First-principles data

Calculations on the recoil ejection of O from the surface of bare α-MoO3(010) (kick along the outward normal to the O atom, which has 2 O-Mo bonds to the surface and lies 1.95 Å below the highest atom, 1.29 nm² cell at 0 K, one trajectory after a recoil of 10.34 eV) with r²SCAN molecular dynamics yield a kinetic energy of the O along the normal (at 61.06 fs) of 0.56 eV, a kinetic energy of the O along the normal (at 82.06 fs) of 0.42 eV, a kinetic energy of the O along the normal (at 105.27 fs) of 0.41 eV, a kinetic energy of the O along the normal (at 125.55 fs) of 0.43 eV and a kinetic energy of the O along the normal (at 149.55 fs) of 0.43 eV.